Crystal; Method; Remark; Result
gas-phase reaction [BH2I]2 → 2 BH2I; PBE0-D3(BJ); not checked against measurements; "dissociation enthalpy ΔH at 298 K 127.1 kJ/mol; reaction entropy at 298 K and 1 bar 171 J/(mol K)"
gas-phase reaction [NbI5]2 → 2 NbI5; ωB97M(2)//PBE0-D3(BJ); not checked against measurements; dissociation enthalpy ΔH at 298 K 86.0 kJ/mol
gas-phase reaction [Ti(OiPr)4]2 → 2 Ti(OiPr)4; ωB97M-V//PBE0-D3(BJ); not checked against measurements; "dissociation enthalpy ΔH at 298 K 98.0 kJ/mol; ΔrG (298 K, 1 bar) 22 kJ/mol; ΔrG (500 K, 1 bar) -28 kJ/mol; ΔrG (700 K, 1 bar) -74 kJ/mol"